DFT results

Q: What does r²SCAN+rVV10 give for KNa2PS4 (space group I-42m)?
A: The distance to the next valence band is 0.00 eV.

Task: estimate the r2SCAN result for Ti3W(PO4)6 (space group R3).
Answer: distance to the next valence band 0.00 eV

Q: What does r²SCAN+rVV10 give for SrAl2Se4 (space group Cccm)?
A: The distance to the next valence band is 0.00 eV.

Task: estimate the r2SCAN result for ZrKRbO3 (space group C2/c).
Answer: distance to the next valence band 0.05 eV

Q: What does r2SCAN give for CuAuGa2S4 (space group I-4)?
A: The distance to the next valence band is 0.09 eV.

Task: estimate the r²SCAN+rVV10 result for LiGaBr3 (space group P21/m).
Answer: distance to the next valence band 0.00 eV

Q: What does r2SCAN give for CuDy2TlS4 (space group Cmcm)?
A: The distance to the next valence band is 0.00 eV.

Q: What does r2SCAN give for SrZnOS (space group Pbca)?
A: The distance to the next valence band is 0.01 eV.

Task: estimate the r²SCAN+rVV10 result for Ca(ClO4)2·4H2O (space group P-1).
Answer: distance to the next valence band 0.03 eV

Q: What does r²SCAN+rVV10 give for Tm2TbTl3Se6 (space group C2/m)?
A: The distance to the next valence band is 1.00 eV.

Task: estimate the r²SCAN+rVV10 result for Mg2Cs3GeBr9 (space group P-3m1).
Answer: distance to the next valence band 0.43 eV

Q: What does r2SCAN give for CsNaAc2O4 (space group Cmcm)?
A: The distance to the next valence band is 0.00 eV.

Q: What does r2SCAN give for NH4LuP2O7 (space group P2_1/c)?
A: The distance to the next valence band is 0.00 eV.

Task: estimate the r2SCAN result for YAgHfS4 (space group Imma).
Answer: distance to the next valence band 0.09 eV

Q: What does r2SCAN give for YAg3Se3 (space group P-31m)?
A: The distance to the next valence band is 0.00 eV.

Q: What does r2SCAN give for caesium magnesium phosphate (CsMgPO4) (space group Pnma)?
A: The distance to the next valence band is 0.00 eV.

Task: estimate the r²SCAN+rVV10 result for indium sulphide (In2S3) (space group Cc).
Answer: distance to the next valence band 0.12 eV

Task: estimate the r2SCAN result for ordered Ba0.5Ca0.5TiO3 (space group Amm2).
Answer: distance to the next valence band 0.61 eV

Q: What does r²SCAN+rVV10 give for ZrCu2RbCsSe4 (space group P2)?
A: The distance to the next valence band is 0.10 eV.

Q: What does r2SCAN give for BaSrO2 (space group R-3m)?
A: The distance to the next valence band is 0.00 eV.

Q: What does r²SCAN+rVV10 give for C10H10ClFN2OS (space group P-1)?
A: The distance to the next valence band is 0.00 eV.

Q: What does r²SCAN+rVV10 give for C12H18N2S4 (space group P2_1/c)?
A: The distance to the next valence band is 0.00 eV.

Task: estimate the r²SCAN+rVV10 result for La2NIBr2 (space group C2/m).
Answer: distance to the next valence band 0.18 eV

Task: estimate the r2SCAN result for GaSnO2F (space group P4mm).
Answer: distance to the next valence band 2.87 eV